DFT results

Formula; Space group; Functional; Remark; Effective mass of electrons [m0]
Ba₂CN₂I₂; C2/m; r2SCAN+SOC; doubtful; 0.83
CdSn2I6; C2/m; r2SCAN+D3(BJ)-ATM; -; 0.42
In₂Ga₄Te₅Se; Cm; r2SCAN+D3(BJ); -; 0.21
Pt₈SeS₇; P1; r²SCAN; -; 0.69
SrGa2O4; Fd-3m; GGA-PBEsol; -; 0.28
Ba₈SiGeBr₈; P1̄; r²SCAN; -; 0.56
MnPd₂O₆; P3̄1m; r2SCAN+rVV10; -; 0.71
CsNaHgTe₂; I4̄m2; SCAN; -; 0.12